First-principles data

Within strained cells' levels (r2SCAN, without spin-orbit coupling), Ge1 In1 Se1 in R-3m, #166 is found to have an electrons' deformation potential of 4.7 eV.
Within r2SCAN, Ni6Zr7S14 in P3 is found to have a net moment of 0.00 μB/atom.